Computed values

| compound | space group | system | functional | remark | ionization energy [eV] |
|---|---|---|---|---|---|
| Rb2AgCl7 | C2/m | (010) face, t_film = 10.3 Å | r²SCAN+rVV10 | - | 7.2 |
| K2VCl3F | Immm | (010) surface, 12.2 Å film | HSE12s | not the ground state | 4.9 |